DFT results

Calculations on the (110) surface of AlMg [P4/mmm, no. 123] with r2SCAN+rVV10 yield a work function of 3.93 eV.
With DFT-r2SCAN, we obtain for the (013) surface of HfPtSi [Pnma] a work function of 4.36 eV.
With DFT-r2SCAN, we obtain for the (10-10) surface of Sc4InN3 [P63/mmc] a work function of 3.05 eV.
With r2SCAN+rVV10, we obtain for the (0001) surface of Ir2Rh7 [P-3m1, no. 164] a work function of 5.24 eV.
Calculations on the (111) surface of Ag2Mg4La [P42/mnm, no. 136] with DFT-r2SCAN yield a work function of 3.32 eV.
Calculations on the (0001) surface of Sc2NCl2 [P-3m1, no. 164] with r2SCAN+rVV10 yield a work function of 4.40 eV.
Calculations on the (101) surface of Zr5Ge4 [P41212] with DFT-r2SCAN yield a work function of 4.42 eV.
Calculations on the (110) surface of MnCo2Ga3 [P4/mmm] with DFT-r2SCAN yield a work function of 4.69 eV.